DFT results

PET-OMat-S (machine-learned potential) predicts that FNiO2 (C2221) has a frequency of the lowest Γ-point optical mode (negative values denote imaginary frequencies) of 105.6 cm⁻¹.
PET-OMat-S (machine-learned potential) gives CuTaTi2 (I4/mmm) a frequency of the lowest Γ-point optical mode (negative values denote imaginary frequencies) of 108.3 cm⁻¹.
rVV10 gives Sb3S2 (I4/mmm) a frequency of the lowest Γ-point optical mode (negative values denote imaginary frequencies) of -99.36 cm⁻¹.
HSE12s predicts that Pd4Si3Sr2Zn (P-4m2) has a frequency of the lowest Γ-point optical mode (negative values denote imaginary frequencies) of 66.05 cm⁻¹.
PBEsol gives Ba4Ni (Pm-3m) a frequency of the lowest Γ-point optical mode (negative values denote imaginary frequencies) of 46.56 cm⁻¹.
PET-MAD-S 1.6 (machine-learned potential) predicts that Ag2Cd2La (I4/mmm) has a frequency of the lowest Γ-point optical mode (negative values denote imaginary frequencies) of 41.23 cm⁻¹.
HSE06 gives CuAuNiSn2 (P3m1) a frequency of the lowest Γ-point optical mode (negative values denote imaginary frequencies) of 59.64 cm⁻¹.
PET-OMAD-S (machine-learned potential) predicts that Ag3Cd (Pm-3m) has a frequency of the lowest Γ-point optical mode (negative values denote imaginary frequencies) of 106.2 cm⁻¹.
rigid-ion Morse (force field) gives ordered Sr0.5Ca0.5Sn2O5 (P1) a frequency of the lowest Γ-point optical mode (negative values denote imaginary frequencies) of 70.63 cm⁻¹.
PET-OMat-S (machine-learned potential) predicts that Ba2Sb2Sr (P-3m1) has a frequency of the lowest Γ-point optical mode (negative values denote imaginary frequencies) of 55.47 cm⁻¹.
r²SCAN+D3(BJ) gives C28H18N2O2 (P21/c) (at p = 1.5 GPa) a frequency of the lowest Γ-point optical mode (negative values denote imaginary frequencies) of 25.79 cm⁻¹.
PET-MAD-S 1.6 (machine-learned potential) predicts that Ga2Ru3V3 (R3m) has a frequency of the lowest Γ-point optical mode (negative values denote imaginary frequencies) of 120.9 cm⁻¹.
r2SCAN predicts that wurtzite CdO (P63mc) (uniaxial [11-20] strain of +2%) has a frequency of the lowest Γ-point optical mode (negative values denote imaginary frequencies) of 60.08 cm⁻¹.
BEEF-vdW predicts that K2LaO6Ru (Fm-3m) has a frequency of the lowest Γ-point optical mode (negative values denote imaginary frequencies) of 59.36 cm⁻¹.
PBEsol gives LiAgGa2Se4 (I-4) a frequency of the lowest Γ-point optical mode (negative values denote imaginary frequencies) of 42.26 cm⁻¹.
HSE06 predicts that Li4CoN2 (Immm) has a frequency of the lowest Γ-point optical mode (negative values denote imaginary frequencies) of 154.8 cm⁻¹.
EAM (force field) gives Ag8Cu (P-3m1) a frequency of the lowest Γ-point optical mode (negative values denote imaginary frequencies) of 24.91 cm⁻¹.
vdW-DF2 gives CF4 (C2/c) (at p = 8 GPa) a frequency of the lowest Γ-point optical mode (negative values denote imaginary frequencies) of 97.42 cm⁻¹.
EAM (force field) predicts that Co4Fe5Ni (P4/mmm) has a frequency of the lowest Γ-point optical mode (negative values denote imaginary frequencies) of 88.09 cm⁻¹.
HSE06 gives MnNb4 (I4/m) a frequency of the lowest Γ-point optical mode (negative values denote imaginary frequencies) of 151.1 cm⁻¹.
SevenNet-0 (machine-learned potential) predicts that LiOsBi2O6 (R3) has a frequency of the lowest Γ-point optical mode (negative values denote imaginary frequencies) of 68.48 cm⁻¹.
GAM gives BiGeLiTe3 (P3m1) a frequency of the lowest Γ-point optical mode (negative values denote imaginary frequencies) of 15.30 cm⁻¹.
SevenNet-l3i5 (machine-learned potential) predicts that HfNbO6Pb2 (Fm-3m) has a frequency of the lowest Γ-point optical mode (negative values denote imaginary frequencies) of -83.93 cm⁻¹.
PBEsol predicts that GeNbTa (I4/mmm) has a frequency of the lowest Γ-point optical mode (negative values denote imaginary frequencies) of 92.47 cm⁻¹.